Calculated properties

At the r2SCAN level, a (11$\bar{2}$3) slab of iron cobalt silicide (FeCoSi$_{2}$) (No. 146) shows a surface energy of 2.34 J/m2. According to r2SCAN, the (10-1) surface of TiTaO3N (P21) has a surface energy of 1.26 J/m2. At the r2SCAN level, a (1 0 1)-oriented calcium-ferrite-type CaGa$_{2}$O$_{4}$ surface shows a surface energy of 1.37 J/m2. According to r2SCAN, the (100) surface of Ir2InP (Pmmn) has a surface energy of 1.48 J/m2. At the r2SCAN level, a (1 1 0) slab of ruthenium disulphide (RuS$_{2}$) (No. 58) (remark: may be polar) shows a surface energy of 1.40 J/m2. According to r2SCAN, a (11$\bar{2}$8) slab of calcia (CaO) (No. 194) has a surface energy of 1.16 J/m2. In the lab, CaO (Fm-3m) shows a mean surface energy of 1.31 J/m² (298 K, surface enthalpy). According to r2SCAN, a (1 0 0) slab of Gd$_{2}$Mn$_{2}$Ni$_{5}$Cu$_{3}$ intermetallic (No. 63) has a surface energy of 1.82 J/m2. At the r2SCAN level, the (10-11) surface of Ti3Si (P63/mmc) shows a surface energy of 2.18 J/m2.